Within PET-OMat-S (machine-learned potential), TiNb₃C₂N₂ in No. 156 is found to have an elastic modulus C44 of 90.14 GPa, a Poisson's ratio (Hill) of 0.294, a polycrystalline longitudinal sound velocity of 7.897 km/s, an aggregate shear-wave velocity VS of 4.266 km/s and a Debye temperature ΘD from the average sound velocity of 640.1 K. Within DFT (r2SCAN), Cd3Zn5Se4Te4 in R3m is found to have a calculated bandgap energy of 0.5 eV. Within PET-OMat-S (machine-learned potential), Cu₂SiSTe₂ in No. 107 is found to have a volume per atom of 21 Å³/atom. Within HSE12s, W₃S₂Se₂Te₂ in No. 156 (biaxially strained by -3% in the (0001) plane) is found to have a calculated bandgap energy of 0.2 eV.